Simulation summary

Within PBEsol, MnTi7Ge4 (C2/m, No. 12) is found to have an atomic volume of 15.1 Å³/atom.
In3Ga3AlAs7 (R3m) was studied in r²SCAN+D3(BJ)-ATM, where its atomic volume equals 24.9 Å³/atom.
Within LAK, AlB2N3 (I-4m2, No. 119) is found to have an atomic volume of 7.4 Å³/atom.
Sn8Au2PdNi (I4/mmm, No. 139) was studied in HSEsol, where its atomic volume equals 22.5 Å³/atom.
VTa3N2 (P3m1, No. 156) was studied in r2SCAN, where its atomic volume equals 12.7 Å³/atom.
Bi2CdEu2 (Cmc21, No. 36) was studied in PET-OMat-S (machine-learned potential), where its atomic volume equals 34.1 Å³/atom.
Within HSE06, Sc2GaN3 (I4/mmm) (at 6 GPa) is found to have an atomic volume of 10.5 Å³/atom.
GdCuO2 (P63/mmc) (-3% biaxial strain in the (0001) plane) was studied in r2SCAN, where its atomic volume equals 15.4 Å³/atom.